First-principles data

| crystal | space group | system | functional | remark | result |
|---|---|---|---|---|---|
| CsAg2Bi | Pmmn | on the lattice of CsNa2Bi | HSE06 hybrid DFT | - | density of states within about 0.4 eV of the Fermi level 0.118 states/eV per atom; highest zone-centre vibration of the computed cell 120.6 cm⁻¹ |
| Ta<sub>2</sub>Mo<sub>3</sub>VC<sub>3</sub> | P3m1, trigonal | - | r2SCAN meta-GGA | - | density 10.74 g/cm³; mean distance to the nearest neighbour 2.115 Å; lattice constant a 3.053 Å; lattice constant c 14.11 Å; mean distance from the Mo site to its 3 nearest neighbours 2.118 Å |
| Al<sub>7</sub>P<sub>2</sub>As<sub>3</sub>Sb<sub>2</sub> | R3m, rhombohedral | - | r2SCAN0 | - | computed smallest direct gap 2.228 eV |
| Ga2Te4S | C2/m | - | HSE06+D3(BJ) | - | bulk modulus 29 GPa |
| Mn<sub>2</sub>Fe<sub>2</sub>N | P4/mmm, tetragonal | - | HSE06 hybrid DFT | - | computed band gap 0.00 eV |
| ZnMoSe4 | P2/c | - | DFT (PBEsol) | - | mean distance from the Se site to its first shell of neighbours 2.499 Å |
| CdHg3Zn2Se6 | Cm | - | HSE06 hybrid DFT | - | volume 27.2 Å³/atom |
| LiScAuIn | F-43m, cubic | - | DFT-LDA | - | energy of formation -0.73 eV/atom |
| Si<sub>3</sub>Ge<sub>11</sub> | R3m, rhombohedral | - | DFT (PBEsol) | - | lowest optical phonon at the zone centre (negative if imaginary) 38.49 cm⁻¹; mean lattice thermal conductivity at 300 K 33.69 W/(m K); lattice thermal conductivity across the c axis at 300 K 37.67 W/(m K); lattice thermal conductivity along the c axis at 300 K 25.74 W/(m K); mean lattice thermal conductivity at 300 K with a single isotope of each element 38.08 W/(m K) |
| In<sub>4</sub>NSb<sub>2</sub>As | Pmm2, orthorhombic | - | r2SCAN meta-GGA | - | mean distance from Sb to its 4 nearest neighbours 2.782 Å |
| InGaSb2 | P3m1 | - | DFT (PBEsol) | - | volume 31.5 Å³/atom |
| Mg<sub>3</sub>ZnGe<sub>2</sub>O<sub>8</sub> | R-3m, rhombohedral | with the lattice vectors of Mg<sub>3</sub>ZnSi<sub>2</sub>O<sub>8</sub> | DD-r2SCANH+SOC | - | computed smallest direct gap 6.598 eV |
| Sr<sub>2</sub>Zn<sub>2</sub>In<sub>2</sub>CdGa<sub>3</sub> | C2, monoclinic | - | DFT (PBEsol) | - | bulk modulus 52 GPa |
| LiLa<sub>2</sub>AuO<sub>2</sub>Te<sub>2</sub> | P-4m2, tetragonal | (001) plane strained biaxially by +0.75% | DFT (PBEsol) | - | computed smallest direct gap 1.290 eV |
| SnGeSi<sub>4</sub> | P3m1, trigonal | +0.8% axial strain in the [0001] direction | PET-MAD-S 1.6 (machine-learned potential) | - | volume 22.9 Å³/atom |
| Nb<sub>2</sub>Co<sub>3</sub>Cu | R-3m, rhombohedral | - | DFT (PBEsol) | - | lowest optical phonon at the zone centre (negative if imaginary) -92.97 cm⁻¹ |
| LuAlSi<sub>2</sub>O<sub>7</sub> | C2, monoclinic | - | DFT (PBEsol) | - | computed smallest direct gap 4.784 eV |
| ZnSeF | C2, monoclinic | (001) plane strained biaxially by +1.6% | HSE06 hybrid DFT | - | longest distance from F to its first shell of neighbours 1.944 Å; strain normal to the (001) plane -0.649 % |
| Cd3Zn3SeTe5 | P3m1 | +3% uniaxial strain along [0001] | PET-MAD-S 1.6+D3(BJ) (machine-learned potential) | - | volume 30.6 Å³/atom |
| cobalt disilicide | I4/mcm, tetragonal | - | HSEsol | without LO-TO splitting | top optical phonon 455 cm-1 |
| CsGaGeSeS<sub>3</sub> | P1, triclinic | - | r2SCAN meta-GGA | - | mean electron mass 0.40 m_e |
| BeZnS<sub>2</sub> | P-4m2, tetragonal | under 1.5 GPa | HSE06+D3(BJ) | - | computed band gap 4.03 eV |
| Hg<sub>5</sub>Se<sub>2</sub>Te<sub>3</sub> | R3m, rhombohedral | - | r2SCAN meta-GGA | - | volume 33.1 Å³/atom |
| MgY3O | Pm-3m | - | r2SCAN meta-GGA | - | energy of formation -1.33 eV/atom |
| MgCdS<sub>2</sub> | I-42d, tetragonal | - | r2SCAN meta-GGA | - | bulk modulus 61 GPa |
| In<sub>2</sub>Te | C2/m, monoclinic | under biaxial strain of -4.5% in the (001) plane, other dimensions fixed | r2SCAN meta-GGA | doubtful | energy relative to the unstrained cell 41.93 meV/atom; mean in-plane stress, positive in tension -4.782 GPa |
| TaZr2CN2 | Imm2 | - | r2SCAN+rVV10 | - | computed band gap 0.00 eV |
| Ba<sub>2</sub>CaSeO<sub>6</sub> | Fm-3m, cubic | - | r2SCAN meta-GGA | without LO-TO splitting | top optical phonon 721 cm-1 |
| Mg<sub>2</sub>ZrO<sub>4</sub> | Pbam, orthorhombic | - | DFT (PBEsol) | - | computed smallest direct gap 3.807 eV |
| Fe3Ni4Ge | P4/mmm | at 8 GPa | DFT (PBEsol) | without LO-TO splitting | top optical phonon 318 cm-1 |
| cesium platinide | Fm-3m, cubic | - | DFT (PBEsol) | - | energy of formation 0.03 eV/atom |
| In2Hf2O7 | C2/m | - | DFT (PBEsol) | - | lowest optical phonon at the zone centre (negative if imaginary) 26.74 cm⁻¹ |